formula	system	functional	remark	result
CH3C(CH2)NC(CH3)NC(CH3)CH3 adsorbed on Ni-terminated δ-Ni2Si(100) (axes b < a < c)	-	rev-vdW-DF2	-	d(C_ads–Ni_surf), shortest 2.00 Å; d(N_ads–Ni_surf), shortest 1.92 Å; d(N_ads–Si_surf), shortest 1.81 Å; maximum C-C bond length within the adsorbate 1.53 Å; largest C-N bond length inside the adsorbate 1.48 Å
CF2/NiAl(110), clean surface	molecularly adsorbed at 1.08 per nm²	r2SCAN+rVV10	at best metastable, as a reacted form is lower in r2SCAN+rVV10	length of the shortest adsorbate-to-surface C-Ni bond 1.79 Å; largest adsorption-induced change in C-F bond length 0.014 Å
CH3C(CH2)N on the (111) surface of nickel	-	rev-vdW-DF2	-	d(C_ads–Ni_surf), shortest 1.99 Å; d(N_ads–Ni_surf), shortest 1.84 Å; internal C-H bond length of the adsorbate 1.10 Å; maximum C-C bond length within the adsorbate 1.50 Å; internal C-N bond length of the adsorbate 1.36 Å